DFT results

initially bare W(110), after adsorbing 7.1 Br per nm², reaction HBr(g) → Br(surface) + 1/2 H2(g), 0.85 nm² cell / r2SCAN+rVV10 (remark: this method missed its lab check) / mean reaction energy (from zero up to this coverage) -2.16 eV
S adsorbed on clean Cu(100), coverage 1.0 nm⁻², reaction S(g) → S(surface), 1.01 nm² cell / RPBE//r2SCAN+rVV10 (remark: r2SCAN+rVV10 missed its lab check) / mean reaction energy (from zero up to this coverage) -4.32 eV
Si(111), with one F on each top Si atom, after adsorbing 1.7 F per nm², reaction 1/2 F2(g) → F(surface), 1.15 nm² cell / RPBE//r2SCAN+rVV10 (remark: r2SCAN+rVV10 missed its lab check on metals; a rebuilt layer, which a real surface needn't reach) / mean reaction energy (from zero up to this coverage) -2.84 eV
initially bare MgO(100), after replacing 0.7 O per nm² by S, reaction O(surface) + H2S(g) → S(surface) + H2O(g), 1.41 nm² cell / r2SCAN+rVV10 (remark: not checked against measurements) / mean reaction energy (from zero up to this coverage) 0.15 eV